LaFe2Si (space group R3m), (11-20) slab, 7.8 Å film / hybrid DFT (HSE06) (remark: doubtful: it includes the strain energy of another functional's geometry) / γ_surf: 1.21 J m⁻²
Mn2Ti3O8 (space group C2/m) / MACE-MPA-0 (machine-learned potential) (remark: not the ground state) / volume: 11.7 Å^3/atom
Ta3RhCo8 (space group P2/m), point defect Sc_Ta (next to 12 Co), 1 in 6 / hybrid DFT (HSE06) / D(E) averaged from about 0.4 eV below to about 0.4 eV above EF: 0.294 states/eV per atom
RbSnCl3 (space group P2_1/m), (100) slab, 5.5 Å film / DFT (r2SCAN) / γ_surf: 0.12 J m⁻²